Relaxed structures from a DFT study of these cases:
- N on Si's site with added H near the interface of nitrided SiO2 on Si(001)
- N on Si's site near the interface of nitrided SiO2 on Si(001)

They can include metastable forms and reference structures, such as a clean host or a free molecule. Learned potentials proposed many of the starting structures, and made any amorphous part.

A periodic cell (H5N10O79Si168, net moment 1 μB), relaxed in r2SCAN:
262
Lattice="12.1738 0 0 0 12.1738 0 0.1774 0.0424 29.7856" pbc="T T T"
O 0.746 5.776 0.131
O 4.863 9.861 0.17
O 7.21 2.61 0.302
Si 10.698 11.728 0.333
Si 1.613 0.301 0.368
Si 8.761 3.057 0.557
O 1.287 3.416 0.638
Si 4.03 5.396 0.555
Si 10.765 7.897 0.601
Si 6.364 10.375 0.609
Si 5.777 1.927 0.661
Si 8.487 7.008 0.736
Si 3.416 9.293 0.724
Si 0.075 6.354 1.556
Si 9.787 1.269 1.738
Si 1.404 2.223 1.754
Si 10.941 9.889 1.822
Si 4.851 3.677 1.906
Si 8.609 4.975 1.89
Si 3.756 7.306 1.88
Si 7.35 8.661 1.915
Si 6.104 0.052 2.001
Si 2.42 10.952 1.972
Si 11.632 1.866 3.112
Si 10.553 5.463 3.099
Si 1.835 6.776 3.128
Si 8.02 0.637 3.228
Si 6.734 4.341 3.208
Si 3.073 2.991 3.256
Si 5.556 7.938 3.253
Si 9.163 9.31 3.265
Si 0.594 10.326 3.256
Si 4.242 11.662 3.307
Si 0.029 0.052 4.542
Si 11.04 3.676 4.541
Si 2.424 4.906 4.496
Si 9.849 7.348 4.462
Si 7.373 2.495 4.551
Si 6.146 6.126 4.614
Si 1.249 8.527 4.596
Si 4.9 9.781 4.584
Si 3.697 1.271 4.696
Si 8.575 11.057 4.682
Si 9.19 3.115 5.923
Si 0.652 4.308 5.926
Si 4.264 5.513 5.894
Si 8.021 6.744 5.895
Si 11.596 7.945 5.932
Si 3.084 9.157 5.94
Si 1.831 0.651 5.962
Si 5.566 1.884 5.966
Si 6.722 10.398 5.966
Si 10.425 11.658 5.985
Si 6.132 0.046 7.328
Si 9.81 1.319 7.329
Si 1.255 2.501 7.306
Si 4.913 3.72 7.293
Si 8.58 4.941 7.313
Si 12.211 6.131 7.298
Si 3.686 7.325 7.295
Si 7.372 8.551 7.291
Si 11.007 9.784 7.294
Si 2.467 10.987 7.291
Si 7.976 0.662 8.656
Si 11.63 1.945 8.71
Si 3.089 3.099 8.652
Si 6.715 4.357 8.68
Si 10.405 5.549 8.685
Si 1.861 6.739 8.669
Si 5.526 7.931 8.651
Si 9.188 9.174 8.668
Si 0.655 10.382 8.652
Si 4.288 11.598 8.662
Si 12.223 0.051 9.985
Si 3.685 1.266 9.993
Si 7.375 2.504 9.987
Si 2.507 4.925 10.039
Si 1.235 8.565 10.03
Si 4.877 9.745 10.014
Si 8.557 10.996 10.013
Si 11.074 3.797 10.097
Si 6.09 6.165 10.111
Si 9.789 7.357 10.066
Si 5.53 1.887 11.306
Si 9.213 3.134 11.345
Si 6.705 10.363 11.347
Si 10.403 11.609 11.335
Si 1.862 0.653 11.354
Si 7.96 6.745 11.433
Si 11.62 7.964 11.445
Si 3.039 9.148 11.413
Si 0.75 4.421 11.506
Si 4.223 5.599 11.515
Si 6.062 0.033 12.643
Si 9.844 1.29 12.637
Si 1.329 2.479 12.723
Si 5.017 3.713 12.693
Si 10.938 9.807 12.748
Si 2.391 10.984 12.731
Si 8.693 4.927 12.768
Si 7.231 8.548 12.769
Si 0.342 6.337 12.938
Si 3.351 7.381 12.97
Si 7.952 0.677 13.852
N 1.726 7.167 13.85
Si 3.232 3.017 14.01
Si 4.248 11.55 14.04
Si 11.674 1.815 14.054
Si 6.837 4.279 14.111
Si 10.581 5.489 14.147
Si 9.096 9.181 14.099
Si 5.404 7.945 14.219
Si 0.586 10.34 14.152
Si 1.288 8.331 15.233
Si 8.507 11.142 15.3
Si 3.759 1.212 15.396
Si 7.413 2.371 15.365
Si 2.559 4.695 15.416
Si 9.78 7.299 15.373
Si 11.072 3.574 15.502
Si 6.154 6.042 15.491
Si 12.198 12.191 15.531
Si 4.943 9.889 15.565
Si 5.757 1.294 16.632
Si 1.869 0.88 16.749
Si 9.377 2.415 16.664
Si 0.891 3.796 16.746
Si 4.174 5.76 16.713
Si 7.926 6.973 16.715
Si 3.175 8.809 16.716
H 11.151 9.426 16.748
Si 6.607 11.234 16.701
Si 10.113 12.165 16.676
Si 11.515 7.982 16.756
O 3.715 7.298 17.011
O 7.277 8.503 16.991
O 1.343 2.325 17.35
H 5.58 1.852 17.999
O 0.749 4.846 17.983
O 2.381 12.096 17.983
O 9.029 3.213 18.1
O 4.228 5.113 18.217
N 9.947 11.294 18.207
O 0.408 10.493 18.334
N 2.939 9.399 18.37
N 7.165 10.796 18.361
Si 7.027 9.089 18.498
Si 1.952 10.748 18.778
O 5.536 8.7 18.947
Si 8.417 6.68 19.011
Si 8.474 11.642 19.083
Si 11.236 7.446 19.182
Si 11.2 10.569 19.172
O 8.221 1.077 19.27
O 8.107 8.267 19.41
Si 8.393 2.681 19.497
Si 4.041 8.69 19.538
Si 0.859 5.197 19.554
O 7.173 5.809 19.551
N 9.971 6.2 19.638
Si 3.817 5.547 19.731
O 0.456 6.771 19.715
O 6.915 3.258 19.885
O 3.71 7.151 19.92
N 10.99 8.999 19.999
O 2.354 4.938 20.103
O 11.891 4.334 20.311
O 11.335 11.702 20.348
O 1.958 10.981 20.379
Si 6.562 4.703 20.547
O 8.767 11.134 20.6
Si 10.368 4.795 20.689
O 4.963 4.898 20.677
N 9.402 3.29 20.785
O 4.036 9.59 20.896
Si 10.099 11.665 21.399
Si 2.922 10.538 21.601
Si 10.755 8.997 21.743
O 7.339 4.962 21.948
O 9.84 0.886 22.078
O 10.467 5.342 22.236
O 9.439 8.184 22.208
Si 9.315 2.388 22.298
O 3.487 11.899 22.265
O 10.516 10.48 22.388
O 12.055 8.456 22.552
O 2.186 9.671 22.739
O 7.849 2.219 23.013
O 5.842 0.491 23.057
O 10.379 3.006 23.332
Si 7.051 5.638 23.389
Si 4.303 0.293 23.53
Si 10.974 4.491 23.526
O 5.449 5.566 23.465
O 7.474 7.194 23.538
O 0.409 4.457 23.606
Si 0.95 9.098 23.591
Si 8.777 8.157 23.698
Si 6.982 1.212 23.963
O 2.892 5.246 23.983
O 3.841 1.745 24.126
O 8.412 9.636 24.289
O 7.768 4.76 24.549
O 0.377 10.287 24.518
O 7.913 0.056 24.554
Si 4.365 5.433 24.624
H 9.719 7.536 24.623
O 1.403 7.914 24.592
Si 1.57 4.648 24.703
O 4.156 11.38 24.724
O 10.352 5.035 24.911
Si 8.742 10.987 25.138
O 10.294 11.453 25.057
O 6.174 1.942 25.207
Si 4.616 2.443 25.404
O 4.656 4.066 25.446
O 1.879 3.298 25.531
O 4.495 6.775 25.518
Si 8.959 4.63 25.646
Si 11.668 10.914 25.706
O 1.115 5.654 25.861
O 5.35 9.381 25.892
Si 0.887 7.223 25.963
Si 4.351 10.65 26.136
O 11.488 7.402 26.247
O 9.046 3.132 26.253
Si 5.246 7.855 26.469
O 0.353 12.042 26.479
O 2.968 10.008 26.709
O 8.379 10.762 26.698
O 6.722 7.346 26.804
N 3.768 2.043 26.876
O 8.698 5.64 26.86
O 11.257 9.861 26.854
Si 2.285 2.933 27.06
O 1.679 7.793 27.237
O 9.202 8.19 27.236
O 4.845 11.749 27.24
Si 10.799 8.398 27.311
O 10.792 1.479 27.468
Si 8.135 7.005 27.487
Si 9.391 2.26 27.584
Si 12.241 0.838 27.75
O 1.146 2.019 27.713
Si 2.853 8.749 27.736
H 7.262 1.34 27.8
O 4.279 7.96 27.77
N 8.229 1.043 27.857
Si 4.206 0.853 28.036
O 2.337 4.24 28.046
Si 8.446 11.543 28.116
O 9.539 3.308 28.833
O 11.325 8.129 28.802
O 9.868 11.323 28.894
O 2.944 0.43 28.968
O 5.342 1.491 29
O 7.298 10.846 29.02
O 7.933 6.808 29.065
H 5.119 5.638 29.183
O 2.554 9.206 29.243
N 0.211 0.112 29.34
Si 2.09 4.705 29.6

A periodic cell (H5N10O79Si168, charge -1), relaxed in r2SCAN:
262
Lattice="12.1738 0 0 0 12.1738 0 0.1774 0.0424 29.7856" pbc="T T T"
O 0.724 5.749 0.143
O 4.848 9.841 0.166
O 7.202 2.579 0.314
Si 10.682 11.714 0.338
Si 1.602 0.282 0.379
Si 8.751 3.037 0.568
O 1.271 3.386 0.643
Si 4.012 5.368 0.568
Si 10.75 7.866 0.601
Si 6.347 10.357 0.611
Si 5.768 1.906 0.684
Si 8.471 6.98 0.735
Si 3.402 9.273 0.724
Si 0.051 6.324 1.572
Si 9.774 1.247 1.748
Si 1.39 2.197 1.767
Si 10.921 9.864 1.814
Si 4.833 3.651 1.922
Si 8.588 4.951 1.901
Si 3.731 7.283 1.88
Si 7.325 8.629 1.904
Si 6.086 0.024 2.012
Si 2.403 10.925 1.973
Si 11.619 1.834 3.124
Si 10.532 5.433 3.111
Si 1.814 6.747 3.135
Si 8.005 0.605 3.235
Si 6.713 4.309 3.22
Si 5.531 7.91 3.25
Si 3.056 2.959 3.272
Si 9.139 9.269 3.251
Si 0.574 10.295 3.254
Si 4.22 11.632 3.312
Si 11.02 3.643 4.549
Si 2.401 4.875 4.504
Si 9.827 7.319 4.468
Si 12.186 0.014 4.55
Si 7.345 2.457 4.561
Si 6.116 6.098 4.614
Si 1.224 8.498 4.599
Si 4.868 9.748 4.583
Si 3.674 1.231 4.711
Si 8.549 11.006 4.671
Si 9.165 3.076 5.921
Si 0.633 4.272 5.934
Si 4.24 5.482 5.903
Si 7.988 6.717 5.889
Si 11.576 7.91 5.939
Si 3.057 9.123 5.946
Si 1.813 0.606 5.982
Si 5.539 1.841 5.989
Si 6.69 10.366 5.957
Si 10.399 11.59 5.97
Si 9.766 1.244 7.288
Si 1.231 2.46 7.313
Si 4.878 3.684 7.305
Si 8.546 4.911 7.297
Si 12.191 6.095 7.304
Si 3.654 7.292 7.303
Si 7.335 8.527 7.28
Si 10.994 9.742 7.313
Si 2.441 10.937 7.319
Si 6.099 12.164 7.348
Si 7.951 0.617 8.656
Si 11.575 1.843 8.652
Si 3.056 3.076 8.678
Si 6.688 4.331 8.675
Si 10.368 5.509 8.661
Si 1.839 6.698 8.688
Si 5.494 7.909 8.65
Si 9.151 9.136 8.65
Si 0.646 10.314 8.7
Si 4.259 11.537 8.701
Si 3.655 1.228 10.002
Si 7.333 2.466 9.973
Si 10.991 3.678 9.986
Si 9.764 7.329 10.04
Si 8.559 10.958 10.013
Si 12.214 12.183 9.995
Si 2.449 4.893 10.08
Si 6.054 6.145 10.098
Si 1.217 8.489 10.095
Si 4.846 9.679 10.075
Si 5.495 1.867 11.307
Si 9.165 3.086 11.318
Si 6.713 10.34 11.35
Si 1.848 0.625 11.382
Si 0.584 4.301 11.384
Si 7.935 6.72 11.402
Si 10.416 11.541 11.354
Si 4.209 5.594 11.529
Si 11.578 7.834 11.457
Si 3.019 9.05 11.523
Si 6.08 0.028 12.629
Si 9.84 1.254 12.614
Si 1.292 2.487 12.708
Si 4.948 3.695 12.687
Si 8.543 4.866 12.733
Si 0.094 6.053 12.824
Si 7.346 8.558 12.758
Si 11.025 9.736 12.762
Si 2.423 10.964 12.751
Si 3.562 7.335 13.139
Si 7.962 0.675 13.846
Si 11.658 1.79 14.033
Si 3.117 3.253 14.028
Si 10.393 5.411 14.045
Si 4.266 11.634 14.034
Si 6.744 4.263 14.105
Si 9.182 9.18 14.109
Si 5.575 8.012 14.22
Si 0.684 10.241 14.191
N 2.426 6.965 14.516
Si 2.514 5.264 15.235
Si 3.772 1.356 15.346
Si 8.553 11.149 15.293
Si 7.432 2.385 15.351
Si 11.042 3.596 15.435
Si 9.835 7.272 15.359
Si 1.494 8.268 15.409
Si 6.205 6.075 15.5
Si 5.005 9.956 15.541
Si 12.245 12.182 15.519
Si 5.771 1.326 16.612
Si 9.408 2.425 16.648
Si 0.899 4.05 16.57
Si 1.897 1.017 16.687
Si 4.214 5.911 16.729
Si 7.978 7 16.718
Si 11.601 7.933 16.749
H 11.262 9.386 16.714
Si 6.653 11.27 16.688
Si 10.16 12.178 16.662
Si 3.286 8.932 16.806
O 7.259 8.5 17.022
O 1.48 2.576 17.083
O 3.913 7.463 17.174
O 0.757 4.948 17.93
O 2.329 0.108 18.005
H 5.604 1.885 17.981
O 9.061 3.229 18.088
O 4.236 5.174 18.198
N 9.994 11.317 18.206
N 7.209 10.827 18.349
N 3.059 9.577 18.434
O 0.469 10.531 18.357
Si 7.068 9.122 18.523
Si 2 10.891 18.789
Si 8.459 6.714 19.005
O 5.614 8.773 19.098
Si 8.515 11.668 19.07
Si 11.268 7.47 19.175
Si 11.247 10.596 19.171
O 8.252 1.101 19.276
O 8.179 8.306 19.406
Si 8.419 2.707 19.482
Si 0.882 5.235 19.513
O 7.204 5.863 19.557
N 10.005 6.222 19.641
Si 4.088 8.77 19.601
Si 3.836 5.616 19.712
O 0.481 6.801 19.738
O 6.943 3.3 19.864
O 3.722 7.22 19.942
N 11.022 9.025 19.997
O 2.377 4.981 20.067
O 11.922 4.348 20.262
O 1.997 11.112 20.394
O 11.365 11.724 20.359
Si 6.581 4.743 20.525
O 8.795 11.153 20.59
Si 10.406 4.811 20.669
O 4.985 4.953 20.654
N 9.427 3.309 20.778
O 4.032 9.635 20.983
Si 10.12 11.68 21.396
Si 2.91 10.608 21.626
Si 10.758 9.011 21.732
O 7.351 4.975 21.939
O 9.85 0.898 22.081
O 10.515 5.348 22.222
O 9.43 8.208 22.192
Si 9.332 2.404 22.287
O 3.476 11.958 22.311
O 10.527 10.493 22.389
O 12.037 8.452 22.564
O 2.129 9.748 22.74
O 7.868 2.238 23.018
O 5.849 0.531 23.071
O 10.395 3.014 23.327
Si 7.066 5.638 23.381
Si 10.999 4.495 23.516
O 5.466 5.547 23.476
O 7.479 7.198 23.538
Si 4.317 0.33 23.559
O 0.433 4.445 23.605
Si 0.93 9.108 23.591
Si 8.776 8.172 23.685
Si 6.998 1.24 23.973
O 2.91 5.236 23.993
O 3.856 1.778 24.162
O 8.399 9.646 24.283
O 7.793 4.76 24.535
O 7.915 0.072 24.563
Si 4.38 5.437 24.634
H 9.725 7.557 24.606
O 1.423 7.915 24.568
O 0.347 10.259 24.557
Si 1.584 4.646 24.709
O 4.187 11.403 24.743
O 10.374 5.039 24.902
Si 8.727 10.99 25.145
O 10.281 11.447 25.085
O 6.195 1.969 25.226
Si 4.636 2.465 25.439
O 1.884 3.3 25.546
O 4.669 4.089 25.49
O 4.501 6.797 25.502
Si 8.981 4.627 25.633
Si 11.651 10.904 25.738
O 1.117 5.664 25.852
Si 0.894 7.235 25.939
O 5.368 9.391 25.905
Si 4.368 10.659 26.148
O 9.065 3.131 26.248
O 11.495 7.43 26.216
Si 5.255 7.861 26.468
O 0.344 12.037 26.491
O 2.981 10.014 26.707
O 8.351 10.755 26.7
O 8.712 5.637 26.846
O 6.725 7.335 26.8
N 3.774 2.05 26.9
O 11.245 9.866 26.902
Si 2.283 2.93 27.074
O 1.681 7.805 27.215
O 9.202 8.181 27.233
Si 10.8 8.386 27.314
O 4.851 11.753 27.259
O 10.789 1.478 27.479
Si 8.139 6.992 27.482
Si 9.386 2.257 27.586
O 1.145 2.009 27.716
Si 2.857 8.75 27.728
Si 12.235 0.832 27.763
N 8.22 1.04 27.844
H 7.255 1.342 27.793
O 4.281 7.958 27.763
Si 4.2 0.85 28.056
O 2.319 4.236 28.058
Si 8.429 11.54 28.118
O 9.519 3.3 28.839
O 11.321 8.068 28.797
O 9.851 11.323 28.892
O 2.933 0.42 28.974
O 5.334 1.482 29.019
O 7.282 10.846 29.025
O 7.933 6.776 29.054
H 5.093 5.605 29.188
O 2.546 9.195 29.235
N 0.2 0.101 29.347
Si 2.072 4.683 29.618

A periodic cell (H5N10O79Si168, charge +1), relaxed in HSE06:
262
Lattice="12.1738 0 0 0 12.1738 0 0.1774 0.0424 29.7856" pbc="T T T"
O 0.758 5.759 0.167
O 4.884 9.832 0.202
Si 10.707 11.733 0.347
Si 1.618 0.296 0.376
O 7.223 2.586 0.35
Si 8.771 3.047 0.575
Si 4.038 5.377 0.586
Si 10.778 7.881 0.618
Si 6.377 10.362 0.634
Si 5.786 1.91 0.682
O 1.3 3.41 0.687
Si 3.432 9.271 0.739
Si 8.508 6.99 0.758
Si 0.089 6.343 1.581
Si 9.808 1.265 1.759
Si 1.425 2.202 1.777
Si 10.958 9.883 1.824
Si 4.871 3.66 1.931
Si 8.63 4.96 1.914
Si 3.772 7.288 1.905
Si 7.37 8.645 1.93
Si 6.116 0.036 2.025
Si 2.434 10.938 1.976
Si 11.658 1.842 3.128
Si 10.58 5.444 3.11
Si 1.854 6.759 3.148
Si 8.043 0.621 3.238
Si 6.756 4.323 3.223
Si 3.096 2.964 3.277
Si 5.579 7.917 3.267
Si 9.189 9.295 3.267
Si 0.612 10.307 3.262
Si 4.255 11.639 3.322
Si 11.082 3.655 4.543
Si 2.45 4.884 4.504
Si 9.884 7.335 4.459
Si 0.055 0.028 4.556
Si 7.402 2.48 4.559
Si 6.175 6.108 4.625
Si 1.273 8.513 4.604
Si 4.929 9.761 4.594
Si 3.719 1.242 4.714
Si 8.611 11.042 4.687
Si 9.239 3.085 5.91
Si 0.686 4.285 5.935
Si 4.292 5.488 5.895
Si 8.062 6.726 5.884
Si 11.625 7.927 5.939
Si 3.11 9.139 5.942
Si 1.853 0.624 5.98
Si 5.594 1.864 5.968
Si 6.762 10.38 5.965
Si 10.457 11.632 6.002
Si 6.175 0.029 7.32
Si 9.845 1.299 7.332
Si 1.283 2.479 7.317
Si 4.935 3.695 7.295
Si 8.65 4.919 7.278
Si 0.073 6.111 7.298
Si 3.716 7.305 7.285
Si 7.438 8.535 7.28
Si 11.048 9.758 7.312
Si 2.491 10.956 7.305
Si 6.795 4.305 8.608
Si 5.575 7.921 8.603
Si 4.322 11.6 8.639
Si 8.011 0.638 8.655
Si 11.66 1.917 8.717
Si 3.111 3.078 8.671
Si 10.45 5.525 8.684
Si 1.9 6.716 8.665
Si 9.244 9.135 8.694
Si 0.691 10.345 8.686
Si 0.082 0.027 9.996
Si 3.704 1.236 10.004
Si 7.401 2.482 9.974
Si 6.241 6.142 9.979
Si 4.966 9.75 9.959
Si 8.612 10.976 10.006
Si 11.1 3.771 10.091
Si 2.52 4.917 10.05
Si 9.89 7.322 10.101
Si 1.279 8.509 10.059
Si 5.547 1.878 11.297
Si 9.232 3.103 11.331
Si 4.41 5.506 11.347
Si 6.755 10.369 11.332
Si 10.445 11.576 11.344
Si 1.888 0.608 11.376
Si 8.019 6.721 11.407
Si 3.107 9.194 11.362
Si 0.753 4.381 11.527
Si 11.714 7.902 11.548
Si 6.099 0.037 12.621
Si 9.859 1.26 12.624
Si 4.114 7.481 12.564
Si 1.327 2.443 12.726
Si 5.006 3.689 12.7
Si 8.628 4.875 12.741
Si 7.358 8.563 12.719
Si 10.999 9.783 12.768
Si 2.426 10.95 12.774
Si 0.232 6.164 13.093
Si 7.974 0.665 13.845
Si 11.673 1.761 14.044
Si 3.126 3.243 14.014
Si 4.267 11.665 14.015
Si 6.813 4.248 14.102
Si 9.161 9.173 14.119
Si 10.43 5.405 14.156
Si 0.642 10.206 14.2
Si 5.602 8.02 14.272
N 1.435 6.592 14.414
Si 2.276 5.163 15.225
Si 8.507 11.129 15.297
Si 3.741 1.357 15.361
Si 7.417 2.349 15.359
Si 9.742 7.264 15.395
Si 1.174 8.131 15.425
Si 11.016 3.516 15.477
Si 6.148 6.01 15.487
Si 4.899 9.974 15.533
Si 12.211 12.142 15.533
Si 5.739 1.309 16.612
Si 4.088 5.87 16.621
Si 1.864 0.948 16.704
Si 9.364 2.368 16.677
Si 0.835 3.917 16.653
Si 7.882 6.973 16.738
Si 3.143 8.854 16.721
Si 6.595 11.245 16.689
Si 10.115 12.139 16.681
H 10.986 9.436 16.8
Si 11.395 8.004 16.854
O 3.894 7.438 17
O 7.198 8.488 16.996
O 1.419 2.467 17.177
O 0.666 4.896 17.937
H 5.583 1.874 17.976
O 2.321 12.175 17.967
O 9.035 3.187 18.096
O 4.046 5.122 18.073
N 9.94 11.302 18.218
N 7.161 10.808 18.333
N 2.934 9.471 18.355
O 0.391 10.498 18.352
Si 6.993 9.106 18.503
Si 1.933 10.815 18.773
Si 8.378 6.694 19.025
O 5.517 8.767 19.007
Si 8.461 11.652 19.079
Si 11.164 7.458 19.234
Si 11.183 10.57 19.196
O 8.194 1.081 19.258
O 8.083 8.284 19.397
Si 8.372 2.683 19.493
Si 0.79 5.206 19.518
O 7.122 5.83 19.525
Si 4.003 8.712 19.532
Si 3.741 5.55 19.626
N 9.916 6.209 19.666
O 0.393 6.774 19.715
O 6.891 3.274 19.834
O 3.661 7.154 19.816
O 2.292 4.945 20.038
N 10.952 9.012 20.035
O 11.834 4.325 20.261
O 1.966 11.055 20.365
O 11.318 11.703 20.363
Si 6.507 4.708 20.5
O 4.903 4.888 20.536
O 8.748 11.144 20.591
Si 10.329 4.791 20.696
N 9.356 3.298 20.79
O 3.953 9.556 20.915
Si 10.073 11.674 21.401
Si 2.88 10.557 21.607
Si 10.711 9.015 21.78
O 7.257 4.962 21.912
O 9.814 0.901 22.057
O 10.472 5.327 22.235
O 9.395 8.203 22.231
Si 9.283 2.391 22.304
O 3.481 11.892 22.283
O 10.472 10.501 22.405
O 12.001 8.467 22.588
O 2.102 9.715 22.727
O 7.826 2.207 23.022
O 5.824 0.481 23.076
O 10.355 3.002 23.328
O 5.406 5.545 23.449
Si 7.004 5.633 23.364
Si 10.961 4.479 23.535
O 7.418 7.191 23.506
Si 4.289 0.28 23.553
O 0.392 4.436 23.635
Si 0.908 9.111 23.611
Si 8.713 8.154 23.712
Si 6.963 1.202 23.978
O 2.867 5.256 24.014
O 3.825 1.729 24.151
O 8.361 9.627 24.318
O 7.752 4.765 24.512
O 7.894 0.051 24.572
Si 4.349 5.426 24.633
H 9.638 7.513 24.64
O 1.39 7.921 24.59
O 0.344 10.278 24.562
Si 1.55 4.651 24.731
O 4.142 11.366 24.742
O 10.322 5.029 24.905
O 10.26 11.424 25.087
O 6.159 1.937 25.216
Si 8.706 10.976 25.165
Si 4.604 2.438 25.417
O 4.644 4.058 25.446
O 4.524 6.763 25.523
O 1.874 3.311 25.565
Si 8.925 4.632 25.632
Si 11.635 10.908 25.744
O 1.087 5.668 25.874
O 5.331 9.375 25.918
Si 0.87 7.238 25.963
O 11.473 7.43 26.238
Si 4.342 10.648 26.159
O 9.022 3.145 26.265
Si 5.237 7.85 26.489
O 0.314 12.047 26.501
O 2.965 10.015 26.748
O 8.351 10.768 26.727
O 8.652 5.645 26.836
N 3.771 2.051 26.899
O 6.708 7.37 26.868
O 11.239 9.867 26.907
Si 2.287 2.934 27.085
O 1.657 7.812 27.236
O 9.197 8.179 27.263
Si 10.791 8.393 27.332
O 4.838 11.756 27.252
O 10.795 1.517 27.495
Si 8.128 6.999 27.51
Si 9.384 2.277 27.594
O 1.155 2.01 27.729
Si 12.231 0.85 27.767
H 7.267 1.341 27.764
O 4.252 7.936 27.773
Si 2.841 8.744 27.75
N 8.231 1.053 27.865
Si 4.208 0.857 28.053
O 2.337 4.228 28.084
Si 8.445 11.556 28.138
O 9.524 3.316 28.85
O 11.318 8.092 28.817
O 9.866 11.351 28.917
O 2.952 0.433 28.989
O 5.34 1.487 29.027
O 7.968 6.77 29.088
O 7.313 10.86 29.062
H 5.127 5.626 29.218
O 2.565 9.18 29.269
N 0.214 0.121 29.358
Si 2.097 4.689 29.635
